DFT results

Li2MnF4 (Fd-3m) | r²SCAN+U | magnetic moment: 0.00 μB/atom
BeCN2 (P-4m2) | DFT-r2SCAN | magnetic moment: 0.00 μB/atom